DFT results

| Compound | Case | Method | Remark | Result |
|---|---|---|---|---|
| (100)-oriented 180° domain wall in tetragonal PbTi0.750Zr0.250O3 | single random configuration of 180 sites | r2SCAN+rVV10 | - | mean bond length of Pb (inside a domain) 2.734 Å; mean bond length of Ti (inside a domain) 1.979 Å; mean bond length of Zr (inside a domain) 2.104 Å; mean bond length of Pb (at the wall) 2.836 Å; mean bond length of Ti (at the wall) 1.981 Å; mean bond length of Zr (at the wall) 2.099 Å |
| electron-impact dissociative attachment of NHBr2 gas forming NHBr and Br⁻ | - | B2GP-PLYP-D3(BJ)//ωB97X-D3(BJ) | not checked against measurements | thermochemical threshold energy at 0 K -1.64 eV |
| Si2H6* + F* → SiH3SiH2* + HF* on Mo(110) predosed to 7.1 F per nm² | 1.12 nm² surface supercell | r2SCAN+rVV10//rev-vdW-DF2 | the same calculation in rev-vdW-DF2 missed its lab check on clean surfaces' barriers; the layer rearranges into a higher form than its reference, and a lower one may exist; an adsorbed state may be short-lived; an adsorbate has partly split | reverse activation barrier from the separately adsorbed products 1.88 eV |
| amorphous In-Ga-Zn oxide (In:Ga:Zn = 3:1:2) | In atom (bonded to 5 O; 2.33 Å from the defect) at an O vacancy (charge +2; the missing O was bonded to 3 In and 1 Zn; nearest metals Zn at 1.9 Å, In at 2.3 Å, In at 2.4 Å, In at 2.6 Å and In at 3.4 Å) | DFT (r2SCAN) | such values missed their lab check, which had only other elements; a learned potential made the glass; includes a lasting rearrangement of the glass | quadrupole coupling C_Q of ¹¹⁵In -122 MHz; field-gradient asymmetry η 0.77 |
| FeCl2(10-14) | reaction Fe* + 2 Cl* + PMe3(g) → Fe vacancy + FeCl2(PMe3)(g) at a top Fe atom (originally bonded to 5 Cl), surface unit cell of 1.50 nm² | r2SCAN+rVV10 | not checked against measurements; includes a rearrangement of the surface; the vacancy's form may be peculiar to r2SCAN+rVV10 | overall reaction energy per atom removed 0.90 eV |
| CH3CH2CH2CH2* on Al/Rh-terminated RhAl(110) | - | optB88-vdW//rev-vdW-DF2 | the same calculation in rev-vdW-DF2 missed its lab check | formation energy (against CH4(g) and H2(g)) 2.22 eV |
| self-trapped holes (peroxide, charge state +2) in amorphous In-Ga-O (In:Ga = 3:1) | on atoms within a few Å of an O site at the VBM, initial O–In bond lengths 2.01, 2.09 and 2.11 Å | DFT (r2SCAN) | a learned potential made the glass; not checked against measurements, and a related check on crystals missed; one site in one model | transition level below conduction band (+2/0) 1.08 eV; transition level above valence band (+2/0) 0.19 eV |
| SnH2(OH) + H⁺ + 2e⁻ channel in the electron ionization of gas-phase SnH3(OH) | - | PBE0-D3(BJ)//ωB97X-D3(BJ) | not checked against measurements | thermochemical threshold energy at 0 K 16.65 eV |